{"formula": "Al₅BN₆", "sg": "R3, #146", "case": "neutral Bᵢ center, 48 atoms/cell", "xc": "optB86b-vdW", "net spin moment of the cell [μB]": 1, "largest spin moment on one atom [μB]": 0.252}
{"formula": "HfS₂", "case": "Sb_S center in a sheet, 4.17% Sb doping", "xc": "HSE06", "remark": "doubtful", "net spin moment of the cell [μB]": 1}